Within DFT-HSE06, monoclinic scandium aluminum tantalum oxide ScAlTa₂O₈ (P2/m) is found to have a unit-cell edge length a of 4.636 angstrom, a b of 3.060 angstrom, a lattice parameter c of 9.366 angstrom, a theoretical density of 7.024 g cm⁻³, a mean nearest-neighbor separation of 1.961 angstrom and a β (conventional cell) of 91.23 deg.
Within SCAN+rVV10, wurtzite-derived Mg₂PN₃ (-1% axial strain in the [001] direction) is found to have a strain energy of 0.611 meV per atom and a stress along the uniaxial loading direction (positive for tension) of -1.599 GPa.